reaction PhEt* + O* → cyclo[C(CH2CH2)CHCHCHCHCH]* + OH* on Ru(10-15), PhEt: ethylbenzene by r2SCAN+rVV10//rev-vdW-DF2 (remark: not checked against measurements) => reaction energy (each species adsorbed separately) 0.04 eV
an O vacancy in amorphous InGaZnO4 (cooled at 270 K/ps), 168-atom sample no. 2 by HISS + transition-state theory with r2SCAN prefactors (remark: a learned potential made the glass; not checked against measurements; corrected for the glass's own relaxation) => activation energy of the defect's diffusivity (charge +2, 100 to 400 °C) 2.06 eV, log10 of the diffusivity's Arrhenius prefactor in cm²/s (charge +2, 100 to 400 °C) 1.0
a single Ta adatom at a close-packed step of W(110) by transition-state theory on RPBE with r2SCAN+rVV10's prefactor (remark: the same calculation in r2SCAN+rVV10 missed its lab check on barriers; the prefactor is assumed, and may be tenfold off) => rate per path of descending the step by exchange (25 °C) 4.8e-11 s⁻¹, rate per path of descending the step by exchange (100 °C) 1.6e-06 s⁻¹, rate per path of descending the step by exchange (250 °C) 0.23 s⁻¹, rate per path of descending the step by exchange (400 °C) 160 s⁻¹
a-SiCN:H with 39 at.% H (modeled as Si36N22C28H54), reaction Si-CH3 + CH3OH → Si-OCH3 + CH4 of one molecule with one Si-CH3 bond, transition structure for one typical scissile bond (originally 1.87 Å), attack at Si bearing 1 N and 3 C, leaving-group C attached to 3 H and 1 Si at 111°, 111° and 112° to the intact bond by r2SCAN+rVV10 (remark: the glass is a bond-switching model) => Bader charge of the attacked Si 2.85 e, Bader charge of the leaving C -0.53 e, Bader charge of the molecule's O -1.24 e, Bader charge of the transferred H 0.35 e